Computed values

Within DFT (PBEsol), the Va_Y⁰ defect (next to 2 P and 3 S) in Y8P3S4 (#12) (vs. pure elements, 30 atoms/cell) is found to have an E_f of 3.16 eV.
a (010)-oriented PdCsBr3 surface (#12) (film 21.4 angstroms in thickness) was studied in HSE06 hybrid DFT, where its surface energy σ equals 0.04 J/m2.
a (110)-oriented Ba2Se3 surface (#109) (film 10.7 angstroms in thickness) was studied in HSE06 hybrid DFT, where its surface energy σ equals 0.33 J/m2.
Within OFR2, the Al_In defect in SnInAg5 (#15) (1 of 4 replaced) is found to have a N(E) within ~0.4 eV of EF of 0.263 states/eV per atom.
a (100)-oriented AlRh2Mg2 surface (#127) (film 9.4 angstroms in thickness) was studied in HSE06 hybrid DFT (remark: doubtful: it includes the strain energy of another functional's geometry), where its surface energy σ equals 1.91 J/m2.
Within DSH, Te substituting for S in BaMgS2O8 (R-3) (1 in 8) is found to have a calculated widest gap in the density of states around EF of 8.024 eV and a calculated energy of the lowest unoccupied state relative to the highest occupied state of 8.024 eV.
A neutral Se-on-B antisite in BPSe4 (I-4) (30-atom cell, from the pure elements) was studied in r2SCAN meta-GGA, where its E_f equals 2.89 eV.
Within HSE06 hybrid DFT, a (100)-oriented Cs2GeI4 surface (#139) (film 11.6 angstroms in thickness) is found to have an avg. NN distance rNN of 3.179 Å, a separation of the film's two opposite outermost atomic planes of 9.291 Å and a separation of the closest pair of atoms of 2.754 Å.
The (101) surface of Sr5Mg4Zn (P4/mmm) (4.0 Å film) was studied in DFT (PBEsol), where its work function Φ equals 2.89 eV.
Within HSE06 hybrid DFT, the (110) surface of Sc2ZrCo3 (P4/mmm) (8.8 Å film) is found to have a magnetization M of 0.29 Bohr magnetons per atom.
Within r2SCAN meta-GGA, CoHfSr4O8 (#65) is found to have a unit-cell edge length a of 5.522 Å, a unit-cell parameter b of 12.63 Å and a c-axis lattice parameter of 5.498 Å.
Within rVV10, an ultrathin sheet of Bi2Te3 (#160) (number of layers: 1) is found to have a reciprocal of the direction-averaged inverse hole effective mass of 0.555 mₑ.